First-principles data

4H-SiC, Cu_{Si} center, 4H polytype, charge 0, spin 3/2, on the hexagonal site of Si, about C3v symmetry, nucleus: Cu with 4 C at 2.01 to 2.02 Å, part of the defect and with the most spin
functional: hybrid DFT (HSE06)
remark: not checked against measurements
e²Qq/h for ⁶³Cu: -2.71 MHz
asymmetry parameter η: 0.00

alpha-quartz SiO2 (P3221), Cu on Si's site, charge -2, spin 1/2, about C2 symmetry, nucleus: Cu with 4 O at 1.87 to 1.93 Å, part of the defect and with the most spin
functional: PBEsol on HSE06 geometries
remark: not checked against measurements
e²Qq/h for ⁶³Cu: 98.8 MHz

C (Fd-3m), Cu_{C} center, charge -2, spin 1/2, about Cs symmetry, nucleus: Cu with 6 C at 1.78 to 2.49 Å, part of the defect and with the most spin
functional: r²SCAN on HSE06 geometries
remark: not checked against measurements
e²Qq/h for ⁶³Cu: -134 MHz

c-Si, Cu_{i}-Zn_{Si} complex, charge 0, spin 1/2, about Cs symmetry, nucleus: Cu with 1 Zn at 2.32 Å and 7 Si at 2.52 to 2.89 Å, part of the defect, 2.53 Å from the atom with the most spin
functional: DD-PBE0 on HSE06 geometries
remark: not checked against measurements; the sign means little, as η is near 1
e²Qq/h for ⁶³Cu: -8.23 MHz

monoclinic HfO2, Cu_{Hf} center, charge 0, spin 1/2, about C1 symmetry, nucleus: Cu with 4 O at 1.81 to 1.89 Å, part of the defect, 3.06 Å from the atom with the most spin
functional: r²SCAN on HSE06 geometries
remark: not checked against measurements; a lower, rearranged state exists
e²Qq/h for ⁶³Cu: 82.0 MHz

anatase TiO2, Cu_{Ti} center, charge +1, spin 2, about Cs symmetry, nucleus: Cu with 6 O at 1.94 to 2.04 Å, part of the defect and with the most spin
functional: hybrid DFT (HSE06)
remark: not checked against measurements; a lower, rearranged state exists
e²Qq/h for ⁶³Cu: -10.9 MHz
asymmetry parameter η: 0.02

wurtzite GaN, Cu_{Ga} center, charge 0, spin 1, about Cs symmetry, nucleus: Cu with 4 N at 1.96 to 1.99 Å, part of the defect and with the most spin
functional: hybrid DFT (HSE06)
remark: not checked against measurements
e²Qq/h for ⁶³Cu: -65.7 MHz
asymmetry parameter η: 0.19